DFT results

r²SCAN+rVV10 gives I4/mmm TiAl3(101) grown on F-43m InSb(110) (remark: this method failed a lab check: work of separation) an interface separation energy of 1.70 J m⁻².